First-principles data

amorphous In-Ga-Zn-O (In:Ga:Zn = 3:1:1), In atom (bonded to 4 O; to 5 O without the defect; 2.64 Å from the defect) at an O vacancy (charge 0; the missing O was bonded to 2 In and 1 Ga; nearest metals Ga at 1.6 Å, In at 1.9 Å, In at 2.6 Å, In at 3.5 Å and In at 3.7 Å) by LAK on r²SCAN geometries (remark: such values missed their lab check, which had only other elements; a learned potential made the glass; it may ionize in a larger cell) => ¹¹⁵In NQCC (C_Q) 385 MHz
Ni3Sn2 (#62), r2SCAN structure, axes b < a < c by HSE06 hybrid DFT => ballistic conductance per unit area across the (111) plane 0.532 ×10¹⁵ S/m²
thermal atomic layer deposition of Ru on Ru(10-11) from RuO4 and N2H4, with RuO4 dosed first, doses: 10 Pa for 2 s then 100 Pa for 10 s, with 5 s purges by a mean-field microkinetic model on optB88-vdW//rev-vdW-DF2 (worse than guessing on published processes) (remark: this model missed its lab check; no growth of Ru; that may be false, as this functional puts deposition too far uphill) => net GPC (Ru, 100 °C) 0.00 atoms/nm²
a-GaZnO (Ga:Zn = 1:5), Zn atom (bonded to 4 O; 3.71 Å from the defect) at interstitial H (charge +1; as a hydroxyl; nearest metals Ga at 2.3 Å, Zn at 2.6 Å, Ga at 2.7 Å, Zn at 2.9 Å and Zn at 3.1 Å) by HSE06 on r²SCAN geometries (remark: such values missed their lab check; a learned potential made the glass) => ⁶⁷Zn NQCC (C_Q) 14.7 MHz
gaseous Hf(NMe2)(OH)3, name: (dimethylamido)trihydroxohafnium by ωB97M-V without VV10//ωB97X-D3(BJ) => molecular dipole moment 0.51 D
gaseous FeCpCl, name: chloro(cyclopentadienyl)iron by ωB97X-D3(BJ) => net atomic charge of iron in the Hirshfeld scheme 0.40 e, Hirshfeld (stockholder) charge of coordinated cyclopentadienyl -0.10 e, net atomic charge of chlorine in the Hirshfeld scheme -0.30 e, Hirshfeld spin population ρ_spin(Fe) 3.56, cyclopentadienyl ligand spin population from Hirshfeld analysis 0.29, Hirshfeld spin population ρ_spin(Cl) 0.15
bare RuAl(110) surface, C atom (bonded to O and Ru, and to 2 Ru and Al of the surface; one of 3 alike) of intact adsorbed tricarbonyl(1,3-cyclohexadiene)ruthenium, coverage 1.00 per nm² by PBEsol ΔSCF on r²SCAN+rVV10 geometries (remark: its lab check passed, but had no case like this) => binding energy of the C 1s photoemission line (zero at the Fermi level, calibrated using one measured line) 285.63 eV
the reaction SiClI2* → SiClI* + I* on Si-terminated NiSi2(111) by RPBE//rev-vdW-DF2 (remark: not checked against measurements) => reaction energy with each species adsorbed separately -0.16 eV
clean AlAs(110), band of the rock of CH3 bonded to C (the 2nd highest in wavenumber of 3 such; 2 modes per cell) at the reacting site after the step AsH2C(CH3)3(g) → AsHC(CH3)3* + H* (at two bonded surface atoms (bare Al and bare As)), 1.4 nm² cell by GGA-PBEsol (remark: not checked against measurements; the product may have lower forms; rough, from few k-points) => infrared band strength per cell, summed over the two in-plane axes 4.4 km/mol
N on O's site in amorphous InGaZnO4, at an O site originally bonded to Ga at 1.91 Å, In at 2.14 Å, In at 2.26 Å, In at 2.33 Å by r2SCAN meta-GGA (remark: a learned potential made the glass; not checked against measurements, and a related check on crystals missed; one site in one model) => ε(+1/-1) − Ev 0.40 eV
(2×1)-reconstructed Si0.5Ge0.5(100) with each dimer atom capped by one H, reaction Ge-H* + SiH2Cl2 → Ge-SiH2Cl* + HCl, 1.22 nm² cell by HSE06-D3(BJ)//r²SCAN+rVV10 (remark: r2SCAN+rVV10 missed its lab check on barriers; one random arrangement of the alloy) => activation barrier from the adsorbed state 1.71 eV, TS energy relative to separated reactants 1.26 eV
Mg/W co-substituted ZrO2 (monoclinic, P21/c) with cation fractions of 3.12% and 3.12%, respectively, stress-free, one quasi-random Zr30MgWO64 cell by r²SCAN+rVV10 => ECN of O 3.4, average first-shell bond length of O 2.132 Å
the reaction Si2H6* → SiH3SiH2* + H* on Ni/Si-terminated NiSi(111) by RPBE//rev-vdW-DF2 (remark: no saddle was found on the path; the reactant is unbound in this method, so this means little; the top lies below the separated reactants or products) => proposed-path barrier height above the adsorbed initial state -0.10 eV
B2 nickel monoaluminide (#221), substitutional Li on the Ni site (Li_{Ni}) by GGA-PBEsol (remark: not checked against measurements) => change in defect formation energy at -1.5% volumetric strain under hydrostatic deformation 39 meV, change in defect formation energy at +1.5% volumetric strain under hydrostatic deformation -42 meV, change in defect formation energy at -2% biaxial strain in the (001) plane 38 meV, change in defect formation energy at +2% biaxial strain in the (001) plane -39 meV, formation energy change ΔE_form (uniaxial stress ∥ [100], -1% strain) 5 meV, formation energy change ΔE_form (uniaxial stress ∥ [100], +1% strain) -6 meV
adsorbed MoI2 on Mo(110) by rev-vdW-DF2 (remark: this method missed its lab check; a bond is so stretched that an adsorbate may be little more than its pieces; some starts fell apart, so it may be short-lived) => formation energy (reference species: Mo(s), HI(g), H2(g)) -4.01 eV
fluorinated (110)-oriented rutile SnO2 with a surface fluorine concentration of 9.3 atoms nm⁻², reaction Sn(OCH3)* + 3 F* → Sn vacancy + SnF3(OCH3)(g) at a top Sn atom (originally bonded to 5 O and 1 F), 1.29 nm² cell by HSE06-D3(BJ)//r²SCAN+rVV10 (remark: not checked against measurements; a state may be metastable; sensitive to the slab's thickness) => ΔE_des of the etch product 5.76 eV
Ru monomer on bare GaAs(110) by r²SCAN+rVV10 (remark: it lies within the top layers, so is no ordinary adatom; functionals disagree on its spin) => shortest adatom–Ga bond length at the global-minimum site 2.54 Å, height h at the preferred adsorption site, above the top atom of the clean surface -0.34 Å, net Bader charge at the lowest-energy adsorption site -0.03 e, Hirshfeld spin moment (absolute value) of the adsorbed atom at its global-minimum adsorption site 1.61 Bohr magnetons
dissociation of adsorbed cyclo[CH(SiH3)CHCHCHCH] into adsorbed Cp and SiH3 on Si-terminated RhSi(011) (MnP structure, axes b < a < c) by harmonic transition-state theory on optB88-vdW//rev-vdW-DF2 (remark: the same calculation in rev-vdW-DF2 missed its lab check on barriers; a pose with a barely broken bond is lower; it probably has a faster way to split; only an estimate, as no saddle converged) => lg(k_fwd/s⁻¹) at 200 °C 9.1, lg(k_fwd/s⁻¹) at 300 °C 9.9, lg(k_fwd/s⁻¹) at 400 °C 10.5
β-Si3N4 (P63/m), C on Si's site next to a vacancy of N, charge 0, spin 1/2, on the N site with 3 Si at a mean 1.73 Å, about Cs symmetry, nucleus: Si with 3 N at 1.75 to 1.77 Å, 3.28 Å from the atom with the most spin by HSE06 hybrid DFT (remark: the isotropic part lacks core polarization) => ²⁹Si principal hyperfine coupling constant (smallest in magnitude) -8.31 MHz, ²⁹Si hyperfine parameter A2 (principal values ordered by magnitude) -8.42 MHz, ²⁹Si HF tensor principal value Aii (largest in magnitude) -12.5 MHz
gas-phase ion-pair formation e⁻ + Te(iPr)F → Te(iPr)⁺ + F⁻ + e⁻ by ωB97M-V//ωB97X-D3(BJ) (remark: not checked against measurements) => minimum energy thermochemically required for the reaction at 0 K 8.34 eV
gas-phase reaction [W(NMe2)5]2 → 2 W(NMe2)5 by ωB97M(2)//PBE0-D3(BJ) (remark: not checked against measurements; a ground state's spin is unsure; the dimer is a loose pair) => enthalpy change of dissociation at 298 K 30.9 kJ mol⁻¹
an adatom of Cu on free-standing monolayer 2H-MoTe2 by HSE06 hybrid DFT (remark: the same atoms are lower as another defect; such sites, shapes and spins missed their lab check) => net spin magnetic moment (q = +1) 0.0 Bohr magnetons, Cu–Te bond length to the nearest neighbor (q = +1) 2.49 Å, out-of-plane height of Cu above the monolayer's outer atomic plane in the +1 charge state 1.23 Å, Bader charge of Cu for the defect in charge state +1 0.29 e, net spin magnetic moment (q = 0) 1 Bohr magnetons, Cu–Te bond length to the nearest neighbor (q = 0) 2.51 Å
polar orthorhombic (Pca21) HfO2 with Al on 6.25% of the cation sites, Si on 3.12% of the cation sites and compensating vacancies on 1.56% of the O sites, stress-free, one quasi-random Hf29Al2SiO63 cell, single domain, axis 1 the long one and 3 along the polarization as counted from fluorite by r2SCAN meta-GGA (remark: not checked against measurements) => C11 273 GPa, C22 394 GPa, C33 402 GPa, C23 136 GPa, C13 79 GPa, C12 112 GPa
V_O in amorphous In-Ga-Zn-O (In:Ga:Zn = 3:1:2 at. ratio), 168-atom sample no. 2 by HSE06 hybrid DFT (remark: a learned potential made the glass; not checked against measurements; the RPA puts such levels lower in energy) => trap depth below EC of the (+2/0) level, with the energetically preferred site taken for each charge -0.39 eV